Simulation summary

RbF(100) on Sr$_{2}$TiO$_{4}$(001)
functional: r2SCAN+rVV10
separation work: 0.922 J m-2
shortest nearest-neighbour distance across the interface: 2.59 Å
dipole-induced potential shift at the interface: -1.25 eV

ScAs(100) on InN(10-10)
functional: r2SCAN+rVV10
remark: this method failed a lab check: work of separation
separation work: 1.40 J m-2

Ni(100) on WO$_{3}$(001)
functional: r2SCAN+rVV10
remark: this method failed a lab check: work of separation
separation work: 1.27 J m-2

P63mc CdS(11-20) on P42/mmc PtS(101)
functional: r2SCAN+rVV10
separation work: 1.03 J m-2
shortest nearest-neighbour distance across the interface: 2.39 Å
dipole-induced potential shift at the interface: 0.00614 eV

R-3m CdCl2(0001) on I4/m Ga2Te5(100)
functional: r2SCAN+rVV10
separation work: 0.150 J m-2
shortest nearest-neighbour distance across the interface: 3.67 Å
dipole-induced potential shift at the interface: -0.00705 eV

Pt(100) on GeSe(100)
functional: r2SCAN+rVV10
remark: this method failed a lab check: work of separation
separation work: 2.09 J m-2

CaO(100) on monoclinic ZrO$_{2}$(110), lattice match 2
functional: r2SCAN+rVV10
separation work: 1.16 J m-2
shortest nearest-neighbour distance across the interface: 2.13 Å
dipole-induced potential shift at the interface: -1.54 eV

NaAlF$_{4}$(010) on MgF$_{2}$(100), lattice match 2
functional: r2SCAN+rVV10
separation work: 0.253 J m-2
shortest nearest-neighbour distance across the interface: 2.31 Å
dipole-induced potential shift at the interface: -0.519 eV

Mo(110) on ScGe(111)
functional: r2SCAN+rVV10
separation work: 4.06 J m-2
shortest nearest-neighbour distance across the interface: 2.60 Å
CPD: 0.497 eV

BaF$_{2}$(111) on SrV$_{2}$O$_{6}$(100)
functional: r2SCAN+rVV10
separation work: 0.150 J m-2
shortest nearest-neighbour distance across the interface: 2.68 Å
dipole-induced potential shift at the interface: 0.0996 eV

YZn(100) on NaF(100)
functional: r2SCAN+rVV10
remark: this method failed a lab check: work of separation
separation work: 0.380 J m-2

Ru$_{5}$Si$_{3}$(100) on rhombohedral Al$_{2}$O$_{3}$(0001)
functional: r2SCAN+rVV10
remark: this method failed a lab check: work of separation
separation work: 1.95 J m-2